reaction Ru(C2H5)Cp(CO)2* → RuCp(CO)2* + C2H5* on Ru(10-15) precovered with 11.8 H per nm², periodic surface cell of 1.69 square nanometres
functional: rev-vdW-DF2
transition-state Ru–C bond length for the bond being broken: 2.69 angstrom
abs(ν_imag) at the TS, rigid slab: 277 1/cm
Q_ads^TS (Bader, net): -0.57 e
ZPE correction to Ea,fwd: -0.04 eV